| formula | symmetry | theory | remark | enthalpy of mixing ΔH_mix from the Pmma end members HfNiBi and HfNiSb [meV atom⁻¹] |
|---|---|---|---|---|
| Hf₄Ni₄BiSb₃ | No. 42 | r2SCAN | doubtful: it includes the strain energy of another functional's geometry | -3.269 |
| Hf₂Ni₂BiSb | No. 12 | PET-OMat-S (machine-learned potential) | doubtful: it includes the strain energy of another functional's geometry | -3.247 |
| Hf4Ni4Bi3Sb | Fmm2 | HSEsol | doubtful: it includes the strain energy of another functional's geometry | -1.706 |